Formula & Symmetry & System & Functional & Result \\
\hline
ordered Hg0.5Zn0.5Te & I-42d, No. 122 & (110) facet, film thickness 13.4 Å & DFT (LDA) & electron affinity 4.27 eV \\
In3P2As & Pmn21, No. 31 & (100) facet, film thickness 8.4 Å & MACE-MPA-0 (machine-learned potential) & surface energy 0.51 J/m² \\
Ti4CoPt3Si4 & Pm, No. 6 & Ag substitutional on Pt (Ag_Pt) (site 2 of 3), 1-in-6 replacement & r²SCAN+rVV10 & density of states within about 0.4 eV of the Fermi level 0.490 states/eV per atom \\
Nb2Co3Ir3 & Fmmm, No. 69 & - & DFT-PBEsol & formation energy -0.40 eV per atom \\